Simulation summary

Calculations on the Al₂O₃/PbSi₃ interface with r2SCAN (remark: a learned potential made the glass; this method failed a lab check: effective work function on HfO₂) yield an effective work function of 4.281 eV.

With r2SCAN, we obtain for the ZrO₂/largely disordered TlW interface, interfacial oxygen 4.5 nm⁻² (remark: a learned potential made the glass; this method failed its lab check) an effective work function of 4.349 eV.

With r2SCAN, we obtain for largely disordered Ca on amorphous Al2O3 (remark: a learned potential made the glass; this method failed its lab check) an effective work function of 3.105 eV.

With r2SCAN, we obtain for the SiO₂/Fe₃Lu interface (remark: a learned potential made the glass) an effective work function of 3.499 eV, a work function of the parted electrode of 3.023 eV and a unrelaxed work of separation of 2.851 J/m².

With r2SCAN, we obtain for the ZrO₂/crystalline W₃Pt interface, interfacial oxygen 7 nm⁻² (remark: a learned potential made the glass; this method failed its lab check) an effective work function of 4.755 eV.

With r2SCAN, we obtain for HfW on amorphous HfO2 (remark: a learned potential made the glass; this method failed a lab check: effective work function on HfO₂) an effective work function of 3.491 eV.

With r2SCAN, we obtain for the HfO₂/crystalline RuW interface, interfacial oxygen 4.5 nm⁻² (remark: a learned potential made the glass; this method failed its lab check) an effective work function of 4.604 eV.

With r2SCAN, we obtain for the Al₂O₃/crystalline NbAlN₂ interface (remark: a learned potential made the glass; this method failed its lab check) an effective work function of 4.461 eV.

Calculations on crystalline Mo3AlN4 on amorphous ZrO2 with 2 O/nm² between them with r2SCAN (remark: a learned potential made the glass; this method failed its lab check) yield an effective work function of 4.057 eV.

Calculations on the ZrO₂/crystalline Tc₃Ta interface, interfacial oxygen 7 nm⁻² with r2SCAN (remark: a learned potential made the glass; this method failed its lab check) yield an effective work function of 4.555 eV.

With r2SCAN, we obtain for the HfO₂/crystalline NbTi interface, interfacial oxygen 2 nm⁻² (remark: a learned potential made the glass; this method failed its lab check) an effective work function of 3.636 eV.

With r2SCAN, we obtain for the HfSiO₄/crystalline WC interface, interfacial oxygen 2 nm⁻² (remark: a learned potential made the glass; this method failed its lab check) an effective work function of 4.929 eV.

Calculations on crystalline Ir3Re on amorphous Al2O3 with r2SCAN (remark: a learned potential made the glass; this method failed its lab check) yield an effective work function of 5.082 eV.

With r2SCAN, we obtain for In3Pd on amorphous ZrO2 (remark: a learned potential made the glass; this method failed a lab check: effective work function on HfO₂) an effective work function of 4.070 eV.

With r2SCAN, we obtain for BiNi on amorphous Al2O3 (remark: a learned potential made the glass; this method failed a lab check: effective work function on HfO₂) an effective work function of 4.355 eV.

Calculations on largely disordered CdRh on amorphous HfO2 with 7 O/nm² between them with r2SCAN (remark: a learned potential made the glass; this method failed its lab check) yield an effective work function of 5.710 eV.

With r2SCAN, we obtain for the ZrO₂/AlPb interface (remark: a learned potential made the glass; this method failed a lab check: effective work function on HfO₂) an effective work function of 3.739 eV.

With r2SCAN, we obtain for the HfO₂/Nb₃In interface (remark: a learned potential made the glass; this method failed a lab check: effective work function on HfO₂) an effective work function of 3.802 eV.

With r2SCAN, we obtain for the HfO₂/crystalline W₃AlN₄ interface (remark: a learned potential made the glass; this method failed its lab check) an effective work function of 4.209 eV.

Calculations on the ZrO₂/largely disordered Mg₃Nb interface, interfacial oxygen 7 nm⁻² with r2SCAN (remark: a learned potential made the glass; this method failed its lab check) yield an effective work function of 3.398 eV.

Calculations on the HfO₂/largely disordered RhTi interface with r2SCAN (remark: a learned potential made the glass; this method failed its lab check) yield an effective work function of 4.034 eV.

With r2SCAN, we obtain for the HfO₂/Ca interface (remark: a learned potential made the glass; this method failed a lab check: effective work function on HfO₂) an effective work function of 3.220 eV.

Calculations on crystalline Ru3Ta on amorphous ZrO2 with 2 O/nm² between them with r2SCAN (remark: a learned potential made the glass; this method failed its lab check) yield an effective work function of 4.271 eV.